According to harmonic transition-state theory on optB88-vdW//rev-vdW-DF2, *Si₂H₆ → *SiH₃SiH₂ + *H on Ru(0001) predosed with chlorine to 5.9 atoms nm⁻² (slab cell with a surface area of 1.02 nm²) (remark: the same calculation in rev-vdW-DF2 missed its lab check on clean surfaces' barriers; an adsorbate has partly split) has a log10 of the backward rate constant in site⁻¹ s⁻¹ at 300 °C and unit coverages of 8.9.